MnPt2Ni9 intermetallic (space group #164) by DFT (PBEsol) => density of electronic states g(E) within roughly 0.4 eV on either side of the Fermi level 1.334 states/eV per atom, spin polarization around the Fermi energy -35.22 %, G_VRH 100.3 GPa, polycrystalline Young's modulus (Hill) 261.4 GPa, maximum zone-centre vibrational frequency of the computational cell 286.1 1/cm, maximum atom-resolved spin moment 3.374 μB
Sc3SiN (space group P4/mbm) by DFT (r2SCAN) => density of electronic states g(E) within roughly 0.4 eV on either side of the Fermi level 0.676 states/eV per atom
Hf2ZrGa3Al6 intermetallic (space group #69), (001)-plane biaxial strain: +0.8% by r2SCAN+SOC => density of electronic states g(E) within roughly 0.4 eV on either side of the Fermi level 0.286 states/eV per atom, total energy per atom referenced to zero strain 2.023 meV/atom, average in-plane stress (tensile positive) 2.301 GPa
scandium indium bismuth sulfide (Sc6InBi2S3) (space group #12), lattice fixed to that of Sc6InGa2S3 by DFT (PBEsol) => density of electronic states g(E) within roughly 0.4 eV on either side of the Fermi level 0.561 states/eV per atom
Ta2Mo intermetallic (space group #123) by DFT (PBEsol) => density of electronic states g(E) within roughly 0.4 eV on either side of the Fermi level 0.928 states/eV per atom
Y2MnFe3Al4C2 (space group #69) by DFT-LDA => density of electronic states g(E) within roughly 0.4 eV on either side of the Fermi level 0.642 states/eV per atom
niobium tin platinum sulfide (NbSn2PtS8) (space group #10) by DFT-LDA => density of electronic states g(E) within roughly 0.4 eV on either side of the Fermi level 0.326 states/eV per atom
TiSe2 (space group Pbcn), -2.4% biaxial strain in the (001) plane, other dimensions held by GFN1-xTB (tight binding) (remark: doubtful: it relaxed to a cell whose proportions differ from the given one's by over 8%) => density of electronic states g(E) within roughly 0.4 eV on either side of the Fermi level 1.673 states/eV per atom, total energy per atom referenced to zero strain 12.64 meV/atom, average in-plane stress (tensile positive) -4.199 GPa